DFT results

Task: estimate the DD-PBE0 on HSE06 geometries result for the oxygen–sulfur complex (O_N–S_N) in AlN (charge +1, spin 1/2, about C1 symmetry) (remark: this charge is never the stable one).
Answer: net spin on all the Al atoms 0.62 electrons, net spin on all the N atoms 0.29 electrons, net spin on all the O atoms 0.09 electrons and net spin on all the S atoms 0.00 electrons